crystal & system & method & remark & result \\
\hline
C dangling bond (backed by three Si, a C adatom over a second-layer C) with added H near the interface of SiO2 on the polar faces of 4H-SiC (model 2) & 0.4 Å deep in amorphous SiO2 measured from interface 1, SiO2 on the (0001) Si face of 4H-SiC & HSE06 & one site in one model; the defect moves or rebonds away from this site & integrated spin density in charge state +2 0.00 Bohr magnetons \\
an O vacancy with added 2 H near the interface of amorphous SiO2 on amorphous InGaZnO4 & 1.6 Å into the amorphous SiO2 from interface 1 & HSE06 & one site in one model; its depth differs with its charge & integrated spin density in charge state +2 0.00 Bohr magnetons \\
single H atom on a pristine freestanding hexagonal SiO2 bilayer & at the penetration transition state & RPBE-D3(0) on r2SCAN+rVV10 geometries & - & total magnetic moment μ_tot (spin contribution) 1 Bohr magnetons \\
complex of one oxygen vacancy and 2 hydrogen atoms near the a-Al2O3/a-InGaZnO4 interface & 2.0 Å deep in a-Al2O3, measured from interface 2 & HSE06 & one site in one model & integrated spin density in charge state +2 0.00 Bohr magnetons \\
an N vacancy near the interface of Si3N4 on the polar faces of Al0.25Ga0.75N & 1.4 Å into the amorphous Si3N4 from interface 2, the N face, (000-1), of Al0.25Ga0.75N against Si3N4, at a site bonded to 3 Si & HSE06 & one site in one model & integrated spin density in charge state +1 0.00 Bohr magnetons; d(Si–Si), shortest across the vacancy in the +1 charge state 2.38 Å \\
an O vacancy near the interface of amorphous Al2O3 on amorphous SiO2 & 5.4 Å into the amorphous Al2O3 from interface 2, at a site bonded to 2 Al & HSE06 & one site in one model & integrated spin density in charge state 0 0.00 Bohr magnetons; d(Al–Al), shortest across the vacancy in the 0 charge state 2.45 Å \\
O vacancy near the amorphous HfO2/amorphous InGaZn4O7 interface & a-HfO2 side, 1.8 Å from interface 1, site with 3 Hf nearest neighbors & HSE06 & one site in one model; the defect moves or rebonds away from this site & integrated spin density in charge state +2 0.00 Bohr magnetons; d(Hf–Hf), shortest across the vacancy in the +2 charge state 3.57 Å \\
regular Si-Si bond with added 2 H near the interface of SiO2 on Si(001) (model 2) & depth in Si = 1.9 Å, relative to interface 1 & HSE06 & one site in one model & integrated spin density in charge state +2 0.00 Bohr magnetons \\
O vacancy near the amorphous Al2O3/amorphous In3GaZn2O8 interface & a-Al2O3 side, 4.2 Å from interface 2, site with 3 Al nearest neighbors & HSE06 & one site in one model & integrated spin density in charge state +2 0.00 Bohr magnetons; d(Al–Al), shortest across the vacancy in the +2 charge state 3.24 Å \\
interstitial of Te within the atomic layer of free-standing single-layer GaTe & - & HSE06 & the same atoms are lower as another defect; such sites, shapes and spins missed their lab check & net spin magnetic moment (q = +1) 1 Bohr magnetons; net spin magnetic moment (q = 0) 0.0 Bohr magnetons; net spin magnetic moment (q = -1) 1 Bohr magnetons; net spin magnetic moment (q = -2) 0.0 Bohr magnetons \\
an adatom of Ti on free-standing monolayer MoS2 (2H) under 4% biaxial tension & - & HSE06 & the spin is unsure; such sites, shapes and spins missed their lab check & net spin magnetic moment (q = +1) 3 Bohr magnetons \\
an O vacancy with added NH near the interface of amorphous HfO2 on amorphous In2O3 & 1.0 Å into the amorphous HfO2 from interface 1 & HSE06 & one site in one model; the passivant doesn't stay bonded at the defect & integrated spin density in charge state +1 1 Bohr magnetons; largest atomic Hirshfeld spin population, on N, charge state +1 0.71 Bohr magnetons \\